Cs₂K₂P₂Zn (R-3m, No. 166)
functional: hybrid DFT (HSE06)
calculated lowest direct bandgap: 1.796 eV

Ru₄VZr₃ (Im-3m, No. 229)
functional: hybrid DFT (HSE06)
near-Fermi-level density of states (DOS, window half-width ≈ 0.4 eV): 0.240 states/eV per atom
spin polarization near the Fermi level: 12.93 %
polycrystalline shear modulus in the Voigt-Reuss-Hill approximation: 104.4 GPa
Young's modulus (Voigt–Reuss–Hill average): 267.4 GPa
highest zone-center phonon frequency of the computed cell: 253.1 1/cm
largest local spin magnetic moment μ_spin: 1.957 Bohr magnetons

PtS₈Sn₃ (R-3m, No. 166)
functional: DFT (PBEsol)
lowest zone-centre optic mode frequency (negative when imaginary): 66.09 1/cm

Li₃NbO₄ (I4/mmm, No. 139)
functional: DFT (LDA)
remark: doubtful: it includes the strain energy of another functional's geometry
formation energy per atom: -2.67 eV atom⁻¹

antiperovskite OSnSr₃, +1.6% [001] uniaxial strain
functional: hybrid DFT (HSE06)
strain energy: 1.943 meV/atom
uniaxial stress (tension positive): 1.480 GPa

Mo₅Ta₃ (Fmmm, No. 69)
functional: hybrid DFT (HSE06)
near-Fermi-level density of states (DOS, window half-width ≈ 0.2 eV): 0.412 states/eV per atom

BaMgO2 (P4/nmm)
functional: DFT (PBEsol)
calculated band gap: 2.67 eV

ZrTiPbN2 (Cmcm), on the lattice of ZrTiPbO2
functional: DFT (PBEsol)
remark: without LO-TO splitting
highest-frequency Γ mode without LO–TO splitting: 820 1/cm